orthorhombic Sc₃Ru₂Pt (Cmmm, orthorhombic) by r²SCAN+rVV10 -> density of states within about 0.2 eV of the Fermi energy 0.417 states/eV per atom
trigonal BaSi₂ (P3̄m1, trigonal), -0.75% biaxial strain in the (0001) plane by WC -> density of states within about 0.2 eV of the Fermi energy 0.323 states/eV per atom, average v_F 5.690 10⁵ m/s